TaVMoFe (F-43m, no. 216) by r2SCAN meta-GGA -> interband ε2 (3 eV) 25, interband ε2 (5 eV) 14
CaIrGe (P21/c) by r2SCAN meta-GGA -> nearest neighbours (Ir–Ge) 2.40 Å, nearest neighbours (Ca–Ir) 2.98 Å
RbGaSi₃O₈ (P-1, no. 2) by r2SCAN meta-GGA -> electron mass (at 17° from b) 0.51 m_e, electron mass (across that direction) 0.49 m_e
GeVMoO6 (Pc) by r2SCAN+U -> volume 10.2 Å³ per atom
BaTaF₇ (P2₁/m, no. 11) by r2SCAN meta-GGA -> mean Bader basin volume (Ba) 23.4 Å³, mean Bader basin volume (Ta) 8.6 Å³, mean Bader basin volume (F) 14.1 Å³
TaNiZn (Pmma) by r2SCAN meta-GGA -> quadrupole coupling size (Ni) 7.91 MHz, highest NQR line (Ni) 4.18 MHz, field gradient Vzz (Zn) 5.27 ×10²¹ V/m², field gradient's asymmetry (Zn) 0.62, quadrupole coupling size (Zn) 15.5 MHz, highest NQR line (Zn) 4.38 MHz
AgSnAsS4 (Imma) by r2SCAN meta-GGA -> energy of formation -0.26 eV per atom
Pb3(PO4)2 (C2/c) by r2SCAN meta-GGA -> energy of formation -2.07 eV per atom [lab value: formation enthalpy -620.3 kcal/mol (single crystal, 298 K)]